DFT results

gaseous YCp2(SH), name: bis(cyclopentadienyl)(sulfanyl)yttrium by ωB97M-V without VV10//ωB97X-D3(BJ) (remark: not checked against measurements) → mean static electronic polarizability 24.0 Å³
H-occupied O vacancy in amorphous In-Ge oxide with In:Ge = 5:1, charge 0, with H bonded to In at 1.82 Å, In at 2.41 Å, and 2.67 Å from the nearest O by r2SCAN (remark: a learned potential made the glass) → Bader charge of H -0.44 e
alpha-Al2O3, gallium–yttrium defect pair (Ga_Al–Y_Al), charge +1, spin 1/2, about C1 symmetry, nucleus: O with 2 Al at 1.86 to 1.94 Å, 1 Ga at 1.94 Å and 1 Y at 2.13 Å, 2.32 Å from the atom with the most spin by r²SCAN on HSE06 geometries (remark: in a test radical the isotropic part was over 25% off the all-electron value) → isotropic ¹⁷O hyperfine coupling a -33.4 MHz, axial ¹⁷O hyperfine coupling b (A∥ = a + 2b) -24.8 MHz
monolayer MgBr2 sliding on monolayer ZrSe2 from the antiparallel AbC AcB to the antiparallel AbC BaC configuration, sites lettered from the bottom, anions in capitals, strained to a common lattice by rev-vdW-DF2 (remark: not checked against measurements; sensitive to the choice of valence shells) → interlayer binding energy (in AbC AcB stacking) 15.36 meV/Å², sliding barrier (out of AbC AcB stacking) 17.08 meV per unit cell, sliding barrier per area (out of AbC AcB stacking) 1.371 meV/Å², sliding barrier (out of AbC BaC stacking) 7.47 meV per unit cell, peak interlayer shear stress (out of AbC AcB stacking) 285 MPa
Cl-terminated Ge(001)-(2×1) except at the reaction site, reaction SiH3Cl(g) → SiH2Cl* + H* (dissociative adsorption) at the two atoms of one dimer (bare Ge and bare Ge), 2.56 nm² cell by transition-state theory on r²SCAN+rVV10 (remark: this method missed its lab check on barriers) → log10 of the rate of crossing the barrier in s⁻¹ (from the gas at 1 Torr, per free site, 300 °C) 1.9, log10 of the rate of crossing the barrier in s⁻¹ (from the gas at 1 Torr, per free site, 400 °C) 1.9, log10 of the rate of crossing the barrier in s⁻¹ (from the gas at 1 Torr, per free site, 500 °C) 1.9, log10 of the rate constant of crossing the barrier in s⁻¹ (from the adsorbed state, 300 °C) 7.8, log10 of the rate constant of crossing the barrier in s⁻¹ (from the adsorbed state, 400 °C) 8.5, log10 of the rate constant of crossing the barrier in s⁻¹ (from the adsorbed state, 500 °C) 9.0
W at the Σ7 (321)[-111] symmetric tilt grain boundary in fcc Ir, one solute atom per 0.83 nm² by r2SCAN (remark: this method missed its lab check) → segregation energy from a substitutional site in bulk Ir (negative if bound) (most stable site) -0.01 eV
Cl-adsorbed Si(111) (θ = 7.8 Cl/nm², clean starting surface: 2×2 with adatoms and rest atoms), 1.53 nm² cell by r²SCAN+rVV10 (remark: a rebuilt layer, which a real surface needn't reach; this method missed its lab check on level shifts) → shift of the vacuum level from the unmodified surface (against the potential deep in the slab) 0.82 eV
ordered Hf0.5Zr0.5O2 (Pc, No. 7), lanthanum substitutional on hafnium (La_Hf), net spin 3 μB at charge +2 and 2 μB at charge +1 by HISS (remark: the same atoms are lower as another defect; the spin is unsure; the host also self-traps holes; such values missed their lab check) → vertical photoionization energy (hole release from charge +2) 2.33 eV
W adatom at a close-packed Al(100) step by PBEsol (remark: the same calculation in r2SCAN+rVV10 missed its lab check on metal adatoms; the adatom is metastable, as it's lower once it enters or rearranges the surface) → adsorption energy at the step's foot, from the free atom (negative if bound) -6.207 eV
orthorhombic NiSi (Pnma, No. 62), MnP-type structure, axes b < a < c, in uniaxial strain normal to (010), lateral lattice held by r2SCAN → stiffness of the softest long-wavelength acoustic wave (at 12% tensile strain) 40.4 GPa
hexagonal V2AlC (P63/mmc, No. 194), V_Al–N complex, N next to 2 Al and 2 V, including the vacancy's formation, N taken from N2 gas, removed Al referred to the pure element by r2SCAN (remark: not checked against measurements) → solution energy (without zero-point energy) 2.03 eV, solution energy (with zero-point energy) 2.04 eV
wurtzite AlN (P63mc), Ti on Al's site next to interstitial H, charge -2, spin 1, about Cs symmetry, nucleus: Al with 4 N at 1.85 to 1.90 Å, 3.13 Å from the atom with the most spin by PBEsol on HSE06 geometries → quadrupole coupling eQVzz/h of ²⁷Al -3.02 MHz, net spin on the atom (in its Voronoi cell) 0.012 electrons
cubic BN (F-43m, No. 216), magnesium substitutional on boron (Mg_B), charge +1, spin 1, about C3v symmetry, nucleus: B with 4 N at 1.55 to 1.57 Å, 2.76 Å from the atom with the most spin, mean of 6 alike by r²SCAN on HSE06 geometries (remark: probably depends on the cell's size) → quadrupole coupling eQVzz/h of ¹¹B -0.08 MHz, net spin on the atom (in its Voronoi cell) -0.002 electrons
reaction of H2O2 with Ge(OH)–OGeOH (model compound for GeO) in water that cleaves the Ge–O linkage but not the reagent's O–O bond, 3 further explicit waters, etchant at 1 mol/L, associative path by ωB97M-V/SMD//B3LYP-D4 (remark: this method missed its lab check) → electronic energy of the reactant complex relative to the separated reactants -31.4 kJ/mol, electronic energy of the first intermediate relative to the separated reactants (adduct) -69.6 kJ/mol, electronic energy of the second transition state relative to the separated reactants (3 H transfers) -19.6 kJ/mol, electronic energy of the second intermediate relative to the separated reactants (adduct) -58.9 kJ/mol, electronic energy of the product complex relative to the separated reactants -53.2 kJ/mol
(101) surface of α-cristobalite SiO2 with 4.9 Q³ silanols per nm², reaction O-H* + SiH3(NsBu2) → O-SiH2(NsBu2)* + H2 (first ligand exchange; NsBu2 = di-sec-butylamido), 1.63 nm² cell by rev-vdW-DF2//r²SCAN+rVV10 (remark: r2SCAN+rVV10 missed its lab check on barriers) → activation barrier (from the adsorbed state) 1.42 eV, transition-state energy (relative to the separated reactants) 0.73 eV, reverse barrier (from the adsorbed products) 2.25 eV, overall barrier (largest rise from any state to a later one, desorption included) 1.42 eV
interstitial O near the interface of amorphous Al2O3 on amorphous In3GaZn2O8, 2.4 Å into the amorphous In3GaZn2O8 from interface 1, bonded to 2 Ga + 1 O at charge +2, bonded to 2 Ga + 1 Zn at charge -2 by HISS (remark: one site in one model; the glass itself may hold the carrier; the defect moves or rebonds away from this site; not converged with the cell's size; the same calculation in HSE06 missed its lab check) → transition level above valence band of amorphous In3GaZn2O8 (+2/+1) 0.63 eV